Simulation summary

| Compound | Symmetry | System | Method | Remark | Isotropic hyperfine coupling constant of ⁶⁷Zn [MHz] | ⁶⁷Zn dipolar hyperfine coupling T (A∥ = a_iso + 2T) [MHz] |
|---|---|---|---|---|---|---|
| InGaZnO4 | P2/m | N on O's site next to Zn on Ga's site, Ga and Zn ordered in rows, charge +3, spin 1/2, on the O site with 1 Ga and 3 In at a mean 2.15 Å, about C1 symmetry, nucleus: Zn with 4 O at 1.94 to 2.19 Å, 3.01 Å from the atom with the most spin | r2SCAN on HSE06 geometries | the isotropic part lacks core polarization | 15.2 | 1.60 |
| ZnO | - | pair made of substitutional Al on the Zn site and a vacant Zn site, charge 0, spin 1/2, about C1 symmetry, nucleus: Zn with 4 O at 1.93 to 2.00 Å, 2.0 Å from the atom with the most spin | PBEsol on HSE06 geometries | the isotropic part lacks core polarization | -13.3 | -1.71 |
| sinoite (Si₂N₂O) | - | substitutional Zn on the Si site, charge 0, spin 1, about C1 symmetry, nucleus: Zn with 1 O at 1.82 Å and 3 N at 1.92 to 1.99 Å, part of the defect, 1.95 Å from the atom with the most spin | HSE06 hybrid DFT | the isotropic part lacks core polarization | -19.4 | 1.43 |
| cubic In₂O₃ | - | pair made of substitutional Zn on the In site and interstitial H, charge +1, spin 1/2, on the In site with 6 O at a mean 2.19 Å, about C1 symmetry, nucleus: Zn with 4 O at 1.97 to 2.12 Å, part of the defect, 2.61 Å from the atom with the most spin | DD-PBE0 on HSE06 geometries | the isotropic part lacks core polarization | -20.3 | 1.44 |